First-principles data

compound, space group, system, theory, N↑ − N↓ in the atom's Voronoi cell [electrons]
diamond cubic silicon, Fd-3m, "Sb_Si-C_Si complex, charge 0, spin 1/2, about C3v symmetry, nucleus: Si with 4 Si at 2.35 to 2.37 Å, 3.49 Å from the atom with the most spin, mean of 3 alike", DD-PBE0 on HSE06 geometries, 0.015